{"formula": "Y2AuMg", "sg": "Fm-3m", "xc": "PBEsol", "formation energy [eV/atom]": -0.44}
{"formula": "PbCd₂ZnSe₄", "sg": "P1", "xc": "PBEsol", "mean electron effective mass [m_e]": 0.35}
{"formula": "ZrCu₄Ga", "sg": "F4̄3m", "xc": "HSE12", "volume [Å³/atom]": 14.0}
{"formula": "Cd₃Be₂S₅", "sg": "Imm2", "xc": "PBEsol", "bulk modulus [GPa]": 72}
{"formula": "ordered Cd₀.₅Hg₀.₅SiP₂", "sg": "I4̄", "xc": "PET-OMat-S (machine-learned potential)", "shear modulus (Hill average) [GPa]": 39.49, "Young's modulus (Hill average) [GPa]": 100.8, "elastic constant C11 [GPa]": 115.5, "elastic constant C12 [GPa]": 53.24, "elastic constant C13 [GPa]": 59.55, "elastic constant C33 [GPa]": 99.52}
{"formula": "FeCo₂S₄", "sg": "C2/m", "xc": "SevenNet-l3i5 (machine-learned potential)", "remark": "without LO-TO splitting", "highest zone-center phonon frequency [cm-1]": 375}
{"formula": "Hf2MnIn", "sg": "P4/mmm", "xc": "AM05", "bulk modulus [GPa]": 127}
{"formula": "K₂CdTiO₄", "sg": "I4̄", "case": "applied [001]–[110] shear of +2.25%", "xc": "PBEsol+DMFT", "calculated band gap [eV]": 4.93}